Computed values

substitutional N_Ge near the interface of GeO2 with an Ge(001) substrate, at a depth of 4.0 Å in the Ge from interface 1 by HSE06 (remark: one site in one model; shallow levels aren't counted) → stable charge with the Fermi level at the VBM of Ge 0.00 e, stable charge with the Fermi level at the CBM of Ge -1 e